Ga5AlP4As2(010) (Cm), 5.8 Å film by optB88-vdW (remark: doubtful: it includes the strain energy of another functional's geometry) => E_surf 0.87 J/m^2